Simulation summary

NaCaSiO3(OH) in P21, N on O's site, site 2a at 0.29 0.69 0.29 / r2SCAN with HSE06 band edges / PL FWHM (300 K, electron capture, initial charge 0) 0.97 eV
diamond-cubic elemental silicon, Zn interstitial migration, doubly positive / DFT-HSE06 / migration energy Em for 3D transport 0.42 eV
Cu2RuO5 in C2/m, (10-1) surface, O-terminated, with O beneath / DFT-r2SCAN / γ_surf 0.2 J/m²
Tm6UO12 in R-3, C substituting for O (C_O), Wyck. 18f, x/a = 0.03, y/b = 0.2, z/c = 0.89 / r2SCAN with HSE06 band edges (remark: further charges may be stable; 4f levels left out) / (4+/3+) charge transition level above the VBM 1.81 eV / (4+/3+) charge transition level below the CBM 1.91 eV / (3+/1+) charge transition level above the VBM 2.50 eV / (3+/1+) charge transition level below the CBM 1.22 eV
AlSe (aluminium monoselenide) in P-6m2 / r2SCAN+rVV10 / calculated monolayer energy gap 2.29 eV / calculated smallest direct gap of the isolated layer 2.99 eV
Na3SbO3 in I-43m, Cl on O's site / r2SCAN with HSE06 band edges / (1+/0) charge transition level above the VBM 1.88 eV / (1+/0) charge transition level below the CBM 2.21 eV / (0/1-) charge transition level above the VBM 2.94 eV / (0/1-) charge transition level below the CBM 1.15 eV
wurtzite GaN in P63mc, In on Ga's site next to Sn on Ga's site / DFT-HSE06 / complex binding energy ((In_Ga–Sn_Ga)¹⁺ formed from In_Ga⁰ + Sn_Ga¹⁺, positive means attraction) -0.03 eV
Cu2CdGeS4 in I-42m, (103) surface, ending in S over Ge, from the bulk band edges / DFT-r2SCAN / ionization potential (IP) 5.3 eV
Ba2SrSeO6 in Fm-3m, interstitial Sr, in the growth that favours it most / r2SCAN with HSE06 band edges (remark: further charges may be stable) / defect formation energy E^f for a mid-gap Fermi level 7.45 eV
Sc5TiCu6 in Immm, neutral vacancy on the Ti sublattice (V_Ti), Ti-rich growth conditions / DFT-r2SCAN (remark: ends as Cu on Ti's site beside a vacancy of Cu) / E_f (unrelaxed) 2.25 eV / total magnetic moment change ΔM 0.0 μ_B
BaB2Se6 in Cmce, vacancy on the Ba sublattice (V_Ba), at the allowed chemical potentials that minimize its formation energy / r2SCAN with HSE06 band edges (remark: further charges may be stable) / defect formation energy E^f for a mid-gap Fermi level 0.36 eV
Ti4AgIn5 in P4/mmm, (001) surface, Ag-terminated, with In beneath / DFT-r2SCAN / work function φ 4.1 eV